DFT results

DFT-r2SCAN predicts that SrAg5 (P6/mmm) has a formation energy of -0.18 eV per atom. DFT-HSE06 predicts that Ag$_{2}$Al$_{5}$ (C2/m) has a formation energy of 0.03 eV per atom. DFT (LDA) gives LaY$_{2}$ZrO (P4/mmm) a formation energy of -1.27 eV per atom. DFT-r2SCAN predicts that La2YGa (P4/mmm) has a formation energy of -0.29 eV per atom. rVV10 gives TiPt4Al3 (I4/mmm) a formation energy of -0.89 eV per atom. DFT-PBEsol gives Sc2MnCo2Sn (P-3m1) a formation energy of -0.26 eV per atom. MS-B86bl gives YSc$_{2}$Al$_{6}$ (P6/mmm) a formation energy of -0.47 eV per atom. AM05 gives SrPbBr3Cl (Pmm2) a formation energy of -1.60 eV per atom.